Calculated properties

When the surface step with line direction [11̄0] on the (110) plane of WSi₂ (C11b structure, unreconstructed, one layer high, from the vicinal (1 1 -1) surface with terraces 7.8 Å wide, lowest-energy edge termination in PBEsol at midway chemical potentials, whose least coordinated atom is Si with 5 neighbours, with 1 more Si atom per period than the crystal and its terraces would have) is calculated with r2SCAN+rVV10 on rescaled PBEsol geometries (remark: this method missed its lab check; not converged with the slab's thickness or the k-mesh; the unreconstructed terrace may be unstable against steps), the step formation energy per period (chemical potentials midway between the pure elements' limits) is -28 meV, the step formation energy per length (chemical potentials midway between the pure elements' limits) is -6.2 meV/Å, the step formation energy per period (W-rich, at pure W's chemical potential) is 219 meV and the step formation energy per period (Si-rich, at pure Si's chemical potential) is -275 meV. We ran RPBE on rescaled PBEsol geometries on the densely packed, square-faceted A step on the (111) facet of Ir (Fm3̄m, #225) (obtained from the unreconstructed stepped (335) surface with single-layer steps and 8.6 Å terraces) (remark: the same calculation in r2SCAN+rVV10 missed its lab check) and found that its step formation energy per period is 590 meV and its step formation energy per length is 214.6 meV/Å.